First-principles data

## free pair of neutral carbon and iodine atoms, spin treatment: unrestricted, state: lowest found
scalar-relativistic r²SCAN results
twice the total spin projection (2S_z) at 0.2 Å: 1
twice the total spin projection (2S_z) at 0.25 Å: 1
twice the total spin projection (2S_z) at 0.3 Å: 1
twice the total spin projection (2S_z) at 0.35 Å: 1
twice the total spin projection (2S_z) at 0.4 Å: 3
twice the total spin projection (2S_z) at 0.45 Å: 3

## an isolated pair of neutral Y atoms, lowest electronic state found, spin-unrestricted
scalar-relativistic CCSD(T) results
remark: unlike r2SCAN's
twice the total spin projection (2S_z) at 1.8 Å: 0.00
twice the total spin projection (2S_z) at 2.4 Å: 0.00

## free pair of neutral silver and barium atoms, spin treatment: unrestricted, state: lowest found
scalar-relativistic MP2 results
remark: unlike r2SCAN's
twice the total spin projection (2S_z) at 0.7 Å: 5

## free pair of neutral phosphorus and barium atoms, spin treatment: unrestricted, state: lowest found
scalar-relativistic r²SCAN results
twice the total spin projection (2S_z) at 0.35 Å: 1
twice the total spin projection (2S_z) at 0.4 Å: 1
twice the total spin projection (2S_z) at 0.45 Å: 3
twice the total spin projection (2S_z) at 0.5 Å: 3
twice the total spin projection (2S_z) at 0.6 Å: 1
twice the total spin projection (2S_z) at 0.7 Å: 3

## single gas-phase pair of neutral K atoms, spin treatment: unrestricted, state: lowest found
scalar-relativistic r²SCAN results
twice the total spin projection (2S_z) at 1.5 Å: 0.00
twice the total spin projection (2S_z) at 1.6 Å: 0.00
twice the total spin projection (2S_z) at 1.8 Å: 0.00
twice the total spin projection (2S_z) at 2 Å: 0.00
twice the total spin projection (2S_z) at 2.2 Å: 0.00
twice the total spin projection (2S_z) at 2.4 Å: 0.00

## free pair of neutral krypton and rhenium atoms, spin treatment: unrestricted, state: lowest found
scalar-relativistic LDA results
remark: unlike r2SCAN's
twice the total spin projection (2S_z) at 2 Å: 3

## an isolated pair of neutral V and Ni atoms, lowest electronic state found, spin-unrestricted
scalar-relativistic r²SCAN results
twice the total spin projection (2S_z) at 0.2 Å: 3
twice the total spin projection (2S_z) at 0.35 Å: 1
twice the total spin projection (2S_z) at 0.4 Å: 1
twice the total spin projection (2S_z) at 0.45 Å: 1
twice the total spin projection (2S_z) at 0.5 Å: 1
twice the total spin projection (2S_z) at 0.6 Å: 3

## free pair of neutral selenium and palladium atoms, spin treatment: unrestricted, state: lowest found
scalar-relativistic ωB97M-V results
remark: unlike r2SCAN's
twice the total spin projection (2S_z) at 0.3 Å: 2
twice the total spin projection (2S_z) at 0.4 Å: 0.00
twice the total spin projection (2S_z) at 1 Å: 0.00

## free pair of neutral niobium and rhodium atoms, spin treatment: unrestricted, state: lowest found
scalar-relativistic r²SCAN results
twice the total spin projection (2S_z) at 0.9 Å: 2
twice the total spin projection (2S_z) at 1 Å: 2
twice the total spin projection (2S_z) at 1.1 Å: 2
twice the total spin projection (2S_z) at 1.2 Å: 2
twice the total spin projection (2S_z) at 1.3 Å: 2
twice the total spin projection (2S_z) at 1.4 Å: 2

## free pair of neutral argon and bismuth atoms, spin treatment: unrestricted, state: lowest found
scalar-relativistic CCSD(T) results
remark: unlike r2SCAN's
twice the total spin projection (2S_z) at 0.5 Å: 1

## free pair of neutral niobium and iodine atoms, spin treatment: unrestricted, state: lowest found
scalar-relativistic PBE0 results
remark: unlike r2SCAN's
twice the total spin projection (2S_z) at 0.6 Å: 2
twice the total spin projection (2S_z) at 1.5 Å: 2
twice the total spin projection (2S_z) at 1.6 Å: 2
twice the total spin projection (2S_z) at 1.8 Å: 2

## free pair of neutral molybdenum and lead atoms, spin treatment: unrestricted, state: lowest found
scalar-relativistic r²SCAN results
remark: spin-contaminated, so the true ground state's may differ
twice the total spin projection (2S_z) at 0.5 Å: 2
twice the total spin projection (2S_z) at 2 Å: 4
twice the total spin projection (2S_z) at 2.2 Å: 4
twice the total spin projection (2S_z) at 2.4 Å: 4
twice the total spin projection (2S_z) at 2.6 Å: 4

## free pair of neutral zinc and tellurium atoms, spin treatment: unrestricted, state: lowest found
scalar-relativistic Hartree-Fock results
remark: unlike r2SCAN's
twice the total spin projection (2S_z) at 0.4 Å: 2
twice the total spin projection (2S_z) at 0.45 Å: 2
twice the total spin projection (2S_z) at 2.2 Å: 2
twice the total spin projection (2S_z) at 2.4 Å: 2

## an isolated pair of neutral Xe and Ir atoms, lowest electronic state found, spin-unrestricted
scalar-relativistic LDA results
remark: unlike r2SCAN's
twice the total spin projection (2S_z) at 2.6 Å: 1

## free pair of neutral silicon and lead atoms, spin treatment: unrestricted, state: lowest found
scalar-relativistic CCSD(T) results
remark: less sure, as one determinant describes the pair poorly; unlike r2SCAN's
twice the total spin projection (2S_z) at 0.6 Å: 0.00

## free pair of neutral chlorine and rhodium atoms, spin treatment: unrestricted, state: lowest found
scalar-relativistic PBE0 results
remark: unlike r2SCAN's
twice the total spin projection (2S_z) at 0.35 Å: 0.00

## an isolated pair of neutral Br and Sb atoms, lowest electronic state found, spin-unrestricted
scalar-relativistic ωB97M-V results
remark: unlike r2SCAN's
twice the total spin projection (2S_z) at 0.6 Å: 2

## free pair of neutral beryllium and vanadium atoms, spin treatment: unrestricted, state: lowest found
scalar-relativistic LDA results
remark: unlike r2SCAN's
twice the total spin projection (2S_z) at 0.25 Å: 3
twice the total spin projection (2S_z) at 1.3 Å: 1
twice the total spin projection (2S_z) at 1.4 Å: 1
twice the total spin projection (2S_z) at 1.5 Å: 3

## free pair of neutral bromine and thallium atoms, spin treatment: unrestricted, state: lowest found
scalar-relativistic r²SCAN results
twice the total spin projection (2S_z) at 1 Å: 0.00
twice the total spin projection (2S_z) at 1.1 Å: 0.00
twice the total spin projection (2S_z) at 1.2 Å: 0.00
twice the total spin projection (2S_z) at 1.3 Å: 0.00
twice the total spin projection (2S_z) at 1.4 Å: 0.00
twice the total spin projection (2S_z) at 1.5 Å: 0.00

## free pair of neutral boron and niobium atoms, spin treatment: unrestricted, state: lowest found
scalar-relativistic LDA results
remark: unlike r2SCAN's
twice the total spin projection (2S_z) at 0.7 Å: 2
twice the total spin projection (2S_z) at 0.8 Å: 2
twice the total spin projection (2S_z) at 0.9 Å: 2
twice the total spin projection (2S_z) at 1.3 Å: 0.00
twice the total spin projection (2S_z) at 1.4 Å: 0.00
twice the total spin projection (2S_z) at 1.5 Å: 0.00

## free pair of neutral silicon and iron atoms, spin treatment: unrestricted, state: lowest found
scalar-relativistic r²SCAN results
remark: spin-contaminated, so the true ground state's may differ
twice the total spin projection (2S_z) at 1.8 Å: 2
twice the total spin projection (2S_z) at 2 Å: 2

## free pair of neutral neon and barium atoms, spin treatment: unrestricted, state: lowest found
scalar-relativistic r²SCAN results
twice the total spin projection (2S_z) at 0.2 Å: 0.00
twice the total spin projection (2S_z) at 0.25 Å: 0.00
twice the total spin projection (2S_z) at 0.3 Å: 0.00
twice the total spin projection (2S_z) at 0.4 Å: 2
twice the total spin projection (2S_z) at 0.45 Å: 4
twice the total spin projection (2S_z) at 0.5 Å: 4

## free pair of neutral silver and rhenium atoms, spin treatment: unrestricted, state: lowest found
scalar-relativistic ωB97M-V results
remark: unlike r2SCAN's
twice the total spin projection (2S_z) at 0.5 Å: 0.00
twice the total spin projection (2S_z) at 1.4 Å: 2
twice the total spin projection (2S_z) at 1.8 Å: 4
twice the total spin projection (2S_z) at 2.2 Å: 4
twice the total spin projection (2S_z) at 2.4 Å: 4

## free pair of neutral zirconium and antimony atoms, spin treatment: unrestricted, state: lowest found
scalar-relativistic r²SCAN results
twice the total spin projection (2S_z) at 0.8 Å: 1
twice the total spin projection (2S_z) at 0.9 Å: 1
twice the total spin projection (2S_z) at 1 Å: 1
twice the total spin projection (2S_z) at 1.1 Å: 1
twice the total spin projection (2S_z) at 1.3 Å: 3
twice the total spin projection (2S_z) at 1.4 Å: 3

## an isolated pair of neutral Sc and In atoms, lowest electronic state found, spin-unrestricted
scalar-relativistic LDA results
remark: unlike r2SCAN's
twice the total spin projection (2S_z) at 0.35 Å: 0.00
twice the total spin projection (2S_z) at 0.6 Å: 2
twice the total spin projection (2S_z) at 1.3 Å: 2
twice the total spin projection (2S_z) at 1.4 Å: 2
twice the total spin projection (2S_z) at 1.5 Å: 0.00
twice the total spin projection (2S_z) at 1.6 Å: 0.00

## free pair of neutral oxygen and arsenic atoms, spin treatment: unrestricted, state: lowest found
scalar-relativistic r²SCAN results
twice the total spin projection (2S_z) at 1 Å: 1
twice the total spin projection (2S_z) at 1.1 Å: 1
twice the total spin projection (2S_z) at 1.2 Å: 1
twice the total spin projection (2S_z) at 1.3 Å: 1
twice the total spin projection (2S_z) at 1.4 Å: 1

## free pair of neutral oxygen and yttrium atoms, spin treatment: unrestricted, state: lowest found
scalar-relativistic r²SCAN results
twice the total spin projection (2S_z) at 0.45 Å: 3
twice the total spin projection (2S_z) at 0.5 Å: 3
twice the total spin projection (2S_z) at 0.6 Å: 3
twice the total spin projection (2S_z) at 0.7 Å: 1
twice the total spin projection (2S_z) at 0.8 Å: 1
twice the total spin projection (2S_z) at 0.9 Å: 1

## free pair of neutral yttrium and tantalum atoms, spin treatment: unrestricted, state: lowest found
scalar-relativistic MP2 results
remark: unlike r2SCAN's
twice the total spin projection (2S_z) at 1.4 Å: 2
twice the total spin projection (2S_z) at 1.5 Å: 2
twice the total spin projection (2S_z) at 1.6 Å: 2
twice the total spin projection (2S_z) at 2 Å: 0.00

## an isolated pair of neutral B and Br atoms, lowest electronic state found, spin-unrestricted
scalar-relativistic ωB97M-V results
remark: unlike r2SCAN's
twice the total spin projection (2S_z) at 0.7 Å: 0.00

## free pair of neutral phosphorus and niobium atoms, spin treatment: unrestricted, state: lowest found
scalar-relativistic PBE0 results
remark: unlike r2SCAN's
twice the total spin projection (2S_z) at 0.25 Å: 0.00
twice the total spin projection (2S_z) at 0.3 Å: 0.00
twice the total spin projection (2S_z) at 0.35 Å: 0.00
twice the total spin projection (2S_z) at 0.4 Å: 0.00
twice the total spin projection (2S_z) at 1 Å: 0.00
twice the total spin projection (2S_z) at 1.2 Å: 2

## free, non-ionized arsenic atom, lowest-lying state identified in unrestricted calculations
scalar-relativistic r²SCAN results
net number of unpaired spins: 3
highest occupied orbital energy: -6.31 eV

## an isolated pair of neutral Ar and Y atoms, lowest electronic state found, spin-unrestricted
scalar-relativistic Hartree-Fock results
remark: unlike r2SCAN's
twice the total spin projection (2S_z) at 0.25 Å: 3
twice the total spin projection (2S_z) at 0.3 Å: 3
twice the total spin projection (2S_z) at 0.35 Å: 3
twice the total spin projection (2S_z) at 0.9 Å: 5
twice the total spin projection (2S_z) at 1.1 Å: 5